DFT results

reaction Al(C2H5)(Cp)* → Al(C2H5)* + (Cp)* on Al-terminated θ-CuAl2(001) by harmonic transition-state theory on rev-vdW-DF2 (remark: this method missed its lab check on barriers; a bond is so stretched that an adsorbate may be little more than its pieces; the saddle has no imaginary mode on a rigid slab) -> log10 of the forward rate constant in s⁻¹ (200 °C) 12.1, log10 of the forward rate constant in s⁻¹ (300 °C) 12.2, log10 of the forward rate constant in s⁻¹ (400 °C) 12.2
W substituting for Ni at the Σ5 (310)[001] symmetric tilt grain boundary in CsCl-type NiAl, one solute atom per 0.78 nm² by PBEsol (remark: not checked against measurements) -> Rice-Wang change in the work of separation per solute atom (negative if embrittling) (solute left where the cleavage finds it) 1.40 eV
free-standing (0001) film of 4 cation layers cut from layered hexagonal (P63/mmc) ZnO, indexed on a 3.4 × 3.4 × 4.4 Å cell, bare by r2SCAN+rVV10 (remark: not checked against measurements; the k-mesh can miss a band edge) -> ionisation energy (mean of both faces) 5.78 eV, electron affinity (mean of both faces) 4.09 eV, calculated band gap (counting any surface states) 1.69 eV
free-standing Al2O3(001) (θ parent phase, C2/m, thickness of 5 cation layers), indexed on a 11.8 × 2.9 × 5.6 Å cell, bare by HSE06 on r2SCAN+rVV10 geometries (remark: not checked against measurements) -> surface energy (mean of both faces) 1.97 J/m², energy relative to the bulk α (corundum, R-3c) phase 465.4 meV per cation, energy of the crystal that it was cut from relative to the bulk α (corundum, R-3c) phase 44.9 meV per cation, magnitude of the difference between its faces' vacuum levels 0.34 eV
inward migration of carbon at the Al/Sc-terminated (111) surface of Al3Sc, 1.1 C atoms/nm², from its most stable site up to 2.15 Å deep to that 2.15 to 4.3 Å deep by rev-vdW-DF2 (remark: not checked against measurements) -> overall barrier (without zero-point energy) 1.98 eV, zero-point correction to the barrier -0.03 eV, rate prefactor (300 °C) 9.1e+12 s⁻¹
aqueous cleavage of the Si-O bond of Si(CH3)3-OSi(OH)3 (a cluster model of a silylated oxide or low-k film) by HO2⁻ (keeping its O-O bond), 3 further explicit waters, etchant at 1 mol/L, associative path by ωB97M-V/SMD//B3LYP-D4 (remark: this method missed its lab check) -> gas-phase electronic part of the Gibbs energy barrier at 25 °C 59.6 kJ/mol, continuum solvation part of the Gibbs energy barrier at 25 °C 9.3 kJ/mol, zero-point part of the Gibbs energy barrier at 25 °C 0.6 kJ/mol, thermal enthalpy part of the Gibbs energy barrier at 25 °C -1.6 kJ/mol, entropic (-TΔS) part of the Gibbs energy barrier at 25 °C 5.8 kJ/mol
monoclinic hafnium dioxide (space group P21/c, no. 14), C–S complex (C_O–S_O), charge 0, on the O site with 3 Hf at 2.04 to 2.14 Å and the O site with 4 Hf at 2.14 to 2.25 Å, atom: C with 1 S at 1.82 Å and 4 Hf at 2.18 to 2.62 Å, part of the defect by PBEsol ΔSCF on r2SCAN geometries (remark: such values missed their lab check) -> core-level C 1s binding-energy shift (relative to interstitial C at charge +4) -9.43 eV
InGaZnO4 (space group P2/m), vacancy of Ga next to interstitial H, Ga and Zn ordered in rows, charge -1, spin 1/2, about C1 symmetry, nucleus: Ga with 5 O at 1.86 to 2.18 Å, 1.89 Å from the atom with the most spin by DD-PBE0 on HSE06 geometries (remark: this charge is never the stable one) -> quadrupole coupling eQVzz/h of ⁶⁹Ga -11.7 MHz, net spin on the atom (in its Voronoi cell) -0.010 electrons
Si(100)-(2×1), with one OH and one H on each dimer, and every OH on the same side of the row, then modified (OH replaced by Cl: 2.5 per nm²), recoil ejection of Cl from the surface, kick along the outward normal to the Cl atom, which has 1 Cl-Si bond to the surface and lies 0.16 Å below the highest atom, 1.18 nm² cell at 0 K, one trajectory after a recoil of 5.048 eV by r2SCAN molecular dynamics -> force pulling the Cl back (at 10.3 fs) 2.61 eV/Å, force pulling the Cl back (at 22.3 fs) 2.31 eV/Å, force pulling the Cl back (at 35.8 fs) 1.84 eV/Å, force pulling the Cl back (at 55.3 fs) 1.07 eV/Å, force pulling the Cl back (at 77.8 fs) 0.43 eV/Å
rutile GeO2 (space group P42/mnm), As on Ge's site, charge +1, atom: Ge with 6 O at 1.87 to 1.91 Å, 2.9 Å from the defect by PBEsol ΔSCF on r2SCAN geometries (remark: such values missed their lab check) -> core-level Ge 2p binding-energy shift (relative to the perfect crystal) 0.42 eV
B-substituted SiGe (F-43m, 1.56% B occupancy on the Si site, 3.7×10²⁰ cm⁻³), ordered alloy, periodic array of neutral dopants, at the undoped r2SCAN lattice, no spin-orbit coupling by LAK on r2SCAN geometries (remark: the same calculation in HSE06 missed its lab check) -> optical effective mass of the holes 0.315 m_e, unscreened plasma energy 1.27 eV
one Ti atom on a free-standing 1H-NbS2 monolayer with a top-bottom S vacancy pair at the closest possible separation, at the transition state for passing through by rev-vdW-DF2 -> deformation energy of the sheet 2.43 eV
bare TiN(100), reaction TiCl4 → TiCl3* + Cl* at a full inhibitor layer of bis(dimethylamino)dimethylsilane (bound by SiMe2(NMe2)2 → SiC4H12N* + C2H6N*; 1.1 per nm²), 1.78 nm² cell, gas at 10 Pa by transition-state theory on r2SCAN+rVV10 (remark: not checked against measurements; with estimated vibrations) -> Arrhenius activation energy of the reaction from the adsorbed state (250 °C) 0.38 eV, log10 of the prefactor of the reaction from the adsorbed state in s⁻¹ (250 °C) 13.1, log10 of the rate constant of the reaction from the adsorbed state in s⁻¹ (250 °C) 9.4, log10 of the reverse rate constant in s⁻¹ (250 °C) 7.2, log10 of the forward rate per site in s⁻¹, ignoring the reverse reaction (250 °C) 4.2
gaseous ZnCl(NMe2) by PBE0-D3(BJ) -> dipole moment 2.12 D, HOMO energy -6.11 eV, calculated HOMO-LUMO gap 5.18 eV, zero-point energy 216.4 kJ/mol, standard entropy at 298 K 359 J/(mol K), harmonic wavenumber of the strongest infrared band 2963 cm-1
gaseous Mo(NtBu)2Me, name: bis(tert-butylimido)(methyl)molybdenum by r2SCAN-D4//ωB97X-D3(BJ) (remark: not checked against measurements; a ground state's spin is unsure) -> adiabatic electron affinity 0.96 eV, anion vertical detachment energy 1.07 eV
an adatom of Se on the S face on free-standing monolayer WSSe (Janus 2H) by rev-vdW-DF2 (remark: not checked against measurements) -> formation energy when neutral (from solid Se) 1.32 eV